Q: What does PBEsol give for SrIrAl4Si2 (P4/mmm) (at the lattice parameters of CaIrAl4Si2)?
A: The bulk resistivity at room temperature is 26.7 μΩ-cm.